Task: estimate the r2SCAN and r2SCAN+rVV10 result for orthorhombic BaAg2HfS4 (space group #23).
Answer: highest polar LO phonon frequency 377 1/cm